Q: What does DFT-r2SCAN give for hydrogen trapped by the oxygen vacancy in IrO<sub>2</sub> [#136] (H with 3 Ir and 1 O neighbors, including O vacancy formation, chemical potentials from gaseous H<sub>2</sub> for H and the pure element for O) (remark: not checked against measurements)?
A: The solution energy without ZPE correction is 2.80 eV and the ZPE-corrected solution energy is 2.84 eV.

Task: estimate the RPBE on r2SCAN geometries result for Al<sub>N</sub> in Ta<sub>4</sub>N<sub>3</sub> [#139] (ordered alloy, lowest of the nonequivalent lattice sites) (remark: not checked against measurements).
Answer: solution energy of Al relative to bulk Al and N<sub>2</sub> 6.81 eV

Task: estimate the r2SCAN+rVV10 result for one CO molecule in SiO<sub>2</sub> (amorphous, ordinary density, from bond switching) (at the minimum-energy site of one simulation cell, centre 3.03 Å from the closest atom of the guest-free glass, closest contact O···O = 2.96 Å) (remark: not checked against measurements; the glass is a bond-switching model).
Answer: E(host + dissolved gas) − E(host) − E(free gas) -0.31 eV and ZPE correction to the solution energy 0.03 eV

Q: What does RPBE on rescaled r2SCAN geometries give for Cl<sub>i</sub> in Ru [#194] (lowest-energy site, Cl referenced to HCl with H<sub>2</sub> as by-product) (remark: not checked against measurements; the small cell strains the interstitial, raising its energy)?
A: The solution energy without ZPE correction is 7.78 eV and the solution energy with zero-point vibrational energy (ZPVE) evaluated at the r2SCAN level is 7.82 eV.

Task: estimate the DFT-r2SCAN result for an additional tantalum atom in the amorphous TiN matrix (initial guess: largest voids, structure relaxed, mean across sites) (remark: not checked against measurements; a learned potential made the glass).
Answer: formation energy with μ_Ta = E(bulk Ta) -0.09 eV

Task: estimate the r2SCAN+rVV10 result for one NO molecule in low-k organosilicate glass (SiCOH) with a 2:3 CH3:Si ratio (Si<sub>27</sub>C<sub>18</sub>O<sub>45</sub>H<sub>54</sub> supercell) (most favorable site in one cell, center to nearest glass atom 2.52 Å before insertion, shortest contact after insertion 2.68 Å for N–O) (remark: not checked against measurements; the glass is a bond-switching model; the search can miss sites where the gas takes an electron or reacts; a structure isn't fully relaxed).
Answer: E(host + dissolved gas) − E(host) − E(free gas) -0.28 eV and ZPE correction to the solution energy 0.03 eV

Task: estimate the optB86b-vdW on r2SCAN geometries result for Ni<sub>N</sub> in MoN [#62] (rich conditions defined by equilibrium with the elemental solids or by vacancy formation energies falling to zero, other intermetallic or compound phases disregarded) (remark: not checked against measurements; the perfect host can distort, which makes this less sure).
Answer: Ni impurity formation energy in the Mo-rich limit, referenced to bulk Ni 2.70 eV and Ni impurity formation energy in the N-rich limit, referenced to bulk Ni 3.77 eV

Task: estimate the PBEsol on rescaled r2SCAN geometries result for C<sub>i</sub> in Ni<sub>3</sub>Si [#221] (C at the most stable site, with 6 Ni neighbors, diamond reference) (remark: not checked against measurements).
Answer: solution energy without ZPE correction 1.38 eV

Task: estimate the r2SCAN+rVV10 on rescaled r2SCAN geometries result for nitrogen trapped by the osmium vacancy in AlOs [#221] (N coordinated by 2 Al and 3 Os, vacancy formation energy included, N from NH<sub>3</sub> releasing H<sub>2</sub>, removed Os referenced to elemental Os) (remark: not checked against measurements).
Answer: solution energy without ZPE correction 2.87 eV and solution energy with zero-point vibrational energy (ZPVE) evaluated at the r2SCAN level 2.46 eV

Q: What does r2SCAN+rVV10 on r2SCAN geometries give for an additional ruthenium atom in the amorphous Ta<sub>2</sub>O<sub>5</sub> matrix (q = +3, midgap Fermi level, mean over the most stable site in each supercell) (remark: not checked against measurements; a learned potential made the glass)?
A: The formation energy with μ_Ru = E(bulk Ru) is 0.90 eV and the insertion energy relative to an isolated Ru atom is -5.77 eV.

Q: What does r2SCAN+rVV10 on r2SCAN geometries give for La_i in a-Si:H ([H] = 10 at.%) (q = +1, midgap Fermi level, mean over the most stable site in each supercell) (remark: not checked against measurements; a learned potential made the glass; the glass settled further in some cells)?
A: The formation energy with μ_La = E(bulk La) is -2.23 eV and the insertion energy relative to an isolated La atom is -6.44 eV.

Task: estimate the RPBE on r2SCAN geometries result for Co<sub>Ta</sub> in Ta<sub>2</sub>N [#162] (rich conditions defined by equilibrium with the elemental solids or by vacancy formation energies falling to zero, other intermetallic or compound phases disregarded) (remark: not checked against measurements).
Answer: Co impurity formation energy in the Ta-rich limit, referenced to bulk Co 2.20 eV and Co impurity formation energy in the N-rich limit, referenced to bulk Co 1.02 eV

Q: What does RPBE on r2SCAN geometries give for Co<sub>Mo</sub> in Mo<sub>2</sub>N [#141] (remark: not checked against measurements; the host's order may not be its lowest; the perfect host can distort, which makes this less sure; the ideal crystal is unstable in this method; may not be converged with the cell's size)?
A: The solution energy of Co relative to bulk Co and bulk Mo is 0.42 eV.

Q: What does RPBE on r2SCAN geometries give for an additional sodium atom in the amorphous W<sub>4</sub>N matrix (initial guess: largest voids, structure relaxed, mean across sites) (remark: not checked against measurements; a learned potential made the glass; the glass settled further at some sites)?
A: The formation energy with μ_Na = E(bulk Na) is 2.84 eV.

Q: What does HSE06 on r2SCAN geometries give for an additional calcium atom in the amorphous Ta<sub>2</sub>O<sub>5</sub> matrix (q = +2, midgap Fermi level, mean over the most stable site in each supercell) (remark: not checked against measurements; a learned potential made the glass)?
A: The insertion energy relative to an isolated Ca atom is -7.97 eV.

Task: estimate the r2SCAN on rescaled RPBE geometries result for F<sub>i</sub> in Ni [#225] (FM, most stable site, F with 4 Ni neighbors, F chemical potential from HF/H<sub>2</sub>) (remark: not checked against measurements; this functional tends to overestimate metals' moments).
Answer: solution energy without ZPE correction 3.93 eV and ZPE-corrected solution energy (ZPE from RPBE) 3.89 eV

Task: estimate the PBE0-D3(BJ) on r2SCAN+rVV10 geometries result for one NH3 molecule in amorphous Si4O5N2 (at one cell's lowest site, centred 2.4 Å from the nearest atom of the undisturbed glass, closest contact N to Si 2.04 Å) (remark: not checked against measurements; a learned potential made the glass).
Answer: E(host + dissolved gas) − E(host) − E(free gas) -0.84 eV

Task: estimate the r2SCAN+rVV10 result for one NH3 molecule in amorphous SiOCN with 11% H (modelled as Si40O40N18C10H14) (at one cell's lowest site, centred 2.4 Å from the nearest atom of the undisturbed glass, closest contact H to O 2.04 Å) (remark: not checked against measurements; the glass is a bond-switching model).
Answer: E(host + dissolved gas) − E(host) − E(free gas) -0.80 eV and ZPE correction to the solution energy 0.15 eV

Q: What does PBEsol on rescaled r2SCAN geometries give for one oxygen atom captured by a single vacancy in Pd [#225] (O neighboring 3 Pd, incl. vacancy formation, μ_O from O<sub>2</sub>(g)) (remark: not checked against measurements; run without spin, though r2SCAN would give the crystal moments)?
A: The solution energy without ZPE correction is 1.20 eV and the solution energy with zero-point vibrational energy (ZPVE) evaluated at the r2SCAN level is 1.23 eV.

Q: What does RPBE on r2SCAN geometries give for Sn<sub>Al</sub> in Al<sub>2</sub>Cu [#140] (remark: not checked against measurements)?
A: The solution energy of Sn relative to bulk Sn and bulk Al is 0.56 eV.

Q: What does DFT-r2SCAN give for oxygen trapped by the titanium vacancy in TiB<sub>2</sub> [#191] (O neighboring 2 B, incl. Ti vacancy formation, μ_O from O<sub>2</sub>(g), μ_Ti from pure Ti) (remark: not checked against measurements)?
A: The solution energy without ZPE correction is 5.64 eV and the ZPE-corrected solution energy is 5.69 eV.

Q: What does DFT-r2SCAN give for Ni on N's site in ZrN [Fm-3m] (remark: not checked against measurements)?
A: The solution energy of Ni relative to bulk Ni and N<sub>2</sub> is 4.84 eV.

Task: estimate the PBEsol on r2SCAN geometries result for an extra Ga atom in fluorosilicate glass (SiOF) with 7% F (charge +2, Fermi level at mid-gap, mean over cells' lowest sites) (remark: not checked against measurements; the glass is a bond-switching model).
Answer: formation energy with μ_Ga = E(bulk Ga) 4.40 eV and insertion energy relative to an isolated Ga atom 1.33 eV

Task: estimate the PBEsol on r2SCAN geometries result for Mn<sub>i</sub> in TiSi<sub>2</sub> [#70] (remark: not checked against measurements).
Answer: heat of solution of Mn from bulk manganese 2.09 eV

Q: What does PBEsol on r2SCAN geometries give for an extra Tl atom in hydrogenated amorphous silicon nitride (SiN:H) with 20% H (charge +3, Fermi level at mid-gap, mean over cells' lowest sites) (remark: not checked against measurements; the glass is a bond-switching model; the guest binds to a flaw of the glass in some cells)?
A: The formation energy with μ_Tl = E(bulk Tl) is 4.07 eV and the insertion energy relative to an isolated Tl atom is 1.68 eV.

Task: estimate the r2SCAN on r2SCAN+rVV10 geometries result for one Cl2 molecule in hydrogenated amorphous SiCN with 21 atomic percent hydrogen (simulated as Si<sub>46</sub>N<sub>32</sub>C<sub>26</sub>H<sub>28</sub>) (most favorable site in one cell, center to nearest glass atom 2.22 Å before insertion, shortest contact after insertion 2.02 Å for Cl–H) (remark: not checked against measurements; the glass is a bond-switching model; for the intact gas, which may also react with the glass; the gas is partly an ion, which semilocal DFT favours).
Answer: E(host + dissolved gas) − E(host) − E(free gas) 0.19 eV

Task: estimate the r2SCAN+rVV10 on r2SCAN geometries result for an interstitial Cu atom in amorphous hydrogenated silicon nitride, a-SiN:H, containing 20 at.% H (defect charge 0, energetically preferred site of each cell, arithmetic mean over cells) (remark: not checked against measurements; the glass is a bond-switching model; the glass settled further in some cells; the guest binds to a flaw of the glass in some cells).
Answer: formation energy with μ_Cu = E(bulk Cu) 2.00 eV and insertion energy relative to an isolated Cu atom -2.14 eV

Task: estimate the DFT-r2SCAN result for H<sub>i</sub> in AlTa<sub>2</sub>C [#194] (energetically preferred site, H with 3 Al and 2 Ta neighbors, referenced to H<sub>2</sub> gas) (remark: not checked against measurements).
Answer: solution energy without ZPE correction 0.39 eV and ZPE-corrected solution energy 0.40 eV

Task: estimate the PBE0-D3(BJ) on r2SCAN+rVV10 geometries result for one He atom in a-Al<sub>2</sub>SiO<sub>5</sub> (most favorable site in one cell, center to nearest glass atom 2.5 Å before insertion, shortest contact after insertion 2.65 Å for He–O) (remark: not checked against measurements; a learned potential made the glass; bonds of the glass change; counted from a lower form of the glass).
Answer: E(host + dissolved gas) − E(host) − E(free gas) 0.06 eV

Task: estimate the rev-vdW-DF2 on r2SCAN+rVV10 geometries result for one HCl molecule in amorphous Si:H at 10 at.% H concentration (cell composition H<sub>12</sub>Si<sub>108</sub>) (most favorable site in one cell, center to nearest glass atom 2.52 Å before insertion, shortest contact after insertion 2.56 Å for Cl–H) (remark: not checked against measurements; a learned potential made the glass; for the intact gas, which may also react with the glass).
Answer: E(host + dissolved gas) − E(host) − E(free gas) -0.42 eV

Task: estimate the DFT-r2SCAN result for an additional sodium atom in the amorphous Ti<sub>37</sub>Al<sub>27</sub>C<sub>36</sub> matrix (initial guess: largest voids, structure relaxed, mean across sites) (remark: not checked against measurements; a learned potential made the glass; the glass settled further at some sites).
Answer: formation energy with μ_Na = E(bulk Na) 1.84 eV

Q: What does optB86b-vdW on r2SCAN geometries give for Ti<sub>W</sub> in WN [#221] (remark: not checked against measurements)?
A: The solution energy of Ti relative to bulk Ti and bulk W is -1.40 eV.